2H-WSe₂, Znᵢ | r²SCAN+rVV10 with HSE06 band edges (remark: a further charge may be stable; a lower state may be missing) | most positive thermodynamically stable charge state 2 e | lowest charge state that is stable 0.00 e
a-InGaZnO₄ obtained at a quenching rate of 270 K ps⁻¹, Zn atom (bonded to 4 O at 1.94 to 2.08 Å), sample 3, generated by quenching, no defect introduced | r²SCAN with semicore states (remark: such values missed their lab check; a learned potential made the glass) | ⁶⁷Zn quadrupolar coupling constant C_Q 16.1 MHz
a-SiO₂ (1 OH per 6 Si, Si₃₆O₇₅H₆ supercell), one Ar atom, min.-energy site, 1 cell, d(center–nearest atom) = 3.38 Å in pristine glass, min. contact d(Ar···O) = 3.40 Å | rev-vdW-DF2 on r²SCAN+rVV10 geometries (remark: not checked against measurements; the glass is a bond-switching model) | E(host + dissolved gas) − E(host) − E(free gas) -0.28 eV
AlAs (F4̄3m), 30° Shockley partial, Burgers vector 1/6⟨112⟩, line along ⟨110⟩, glide plane (111), core structure: glide set, with its core atoms paired along the line, dipole array with cores 19 Å apart | HSE06 on r²SCAN geometries (remark: this method missed its lab check) | topmost filled level over both cores, measured from the top of the bulk valence band, at a bulk gap of 2.09 eV 0.68 eV | lowest unoccupied level relative to the bulk VBM (over both cores, bulk band gap 2.09 eV) 1.83 eV
the reaction TiF4* + SiI3* → TiF3* + SiFI3* on Si-terminated C49-TiSi2(021) (axes a < c < b) | RPBE//rev-vdW-DF2 (remark: this method puts whole depositions too far uphill; the surface itself rearranges; an adsorbate has partly split) | reaction energy for separately adsorbed reactants and products 0.13 eV
amorphous indium-zinc oxide (1:2 In:Zn), Zn atom (bonded to 4 O at 1.97 to 2.07 Å), sample 1, generated by quenching, no defect introduced | HSE06 on r²SCAN geometries (remark: such values missed their lab check; a learned potential made the glass) | ⁶⁷Zn quadrupolar coupling constant C_Q -17.5 MHz
gaseous GeCl2I2, name: dichlorodiiodogermane | CCSD(T)//ωB97X-D3(BJ) | vertical IP 9.85 eV
zinc and zirconium co-doped AlN, rocksalt phase, at 25% and 25% of the cation sites, respectively, stress-free, Al₂₄Zn₁₂Zr₁₂N₄₈ SQS supercell, one configuration | r²SCAN+rVV10 | effective coordination number of Al 5.6 | average bond length of Al 2.060 angstrom | effective coordination number of Zr 5.8 | average bond length of Zr 2.176 angstrom | effective coordination number of Zn 5.5 | average bond length of Zn 2.188 angstrom
gas-phase dissociative electron attachment e⁻ + GeH3(SMe) → GeH3⁻ + SMe | r²SCAN-D4//ωB97X-D3(BJ) (remark: not checked against measurements) | Eth (thermochemical, 0 K) 1.43 eV
free pair of neutral beryllium and magnesium atoms, lowest electronic state found, unrestricted calculation | scalar-relativistic r²SCAN | mean-square total spin ⟨S²⟩ at a distance of 0.6 Å 2.01 | mean-square total spin ⟨S²⟩ at a distance of 0.7 Å 2.06 | mean-square total spin ⟨S²⟩ at a distance of 0.8 Å 2.12 | mean-square total spin ⟨S²⟩ at a distance of 0.9 Å 2.17 | mean-square total spin ⟨S²⟩ at a distance of 1 Å 2.20 | mean-square total spin ⟨S²⟩ at a distance of 1.1 Å 2.20
cerium-substituted P21/c ZrO₂ (12.5% of cation sites) with the dopants filling adjacent cation planes in turn, the planes stacked along the polar phase's b axis, fully relaxed Zr₂₈Ce₄O₆₄ supercell | HSE06 on r²SCAN+rVV10 geometries (remark: not checked against measurements) | calculated energy gap (counting any defect levels) 3.96 eV
O vacancy with added 2 H near the interface of Si4O5N2 on Si(001), at a depth of 0.3 Å in amorphous Si₄O₅N₂ from interface 1 | HISS (remark: one site in one model; shallow levels aren't counted) | q for all EF within the Si band gap 0.00 e
3C-SiC (F-43m), Y on Si's site, with the pure elements as reservoirs | r²SCAN with HSE06 band edges (remark: not converged with the cell's size; not checked against measurements) | formation energy (EF = Eg/2) 4.46 eV | thermodynamically stable charge state at EF = E_VBM + Eg/2 0.00 e
alpha-Al2O3 (R-3c), Si on Al's site, charge 0, spin 1/2, about C3 symmetry, nucleus: O with 4 Al at 1.86 to 1.98 Å, 4.15 Å from the atom with the most spin, mean of 3 alike | r²SCAN on HSE06 geometries (remark: this charge is never the stable one) | quadrupolar coupling constant χ of oxygen-17 2.24 MHz | N↑ − N↓ in the atom's Voronoi cell 0.004 electrons
bare Ru(0001) slab, tetrakis(dimethylamido)hafnium adsorbed on a full inhibitor layer of 1,2,4-triazole (bound by triazole → C2H3N3*; 3.8 per nm²), lateral cell area: 1.57 nm² | r²SCAN+rVV10 (remark: not checked against measurements) | adsorption energy for molecular (undissociated) adsorption, negative if favorable -0.94 eV
reaction in water in which HO₂⁻ oxidizes the Ge-H bond of Ge(SiH₃)₂(OH)-H (a molecular model of SiGe), 1 M etchant, +3 explicit H2O, multi-step oxidation | LC-ωPBE-D3(BJ)/SMD//B3LYP-D4 (remark: this method missed its lab check; ωB97M-V's barriers for Ge and SiGe are far above those from measured etch rates) | Gibbs energy of activation at 25 °C taken as the largest increase from the reactants or any preceding minimum 142.4 kJ/mol | base-10 logarithm of the per-bond Eyring rate in s⁻¹ at 25 °C and an etchant concentration of 1 mol L⁻¹ -12.2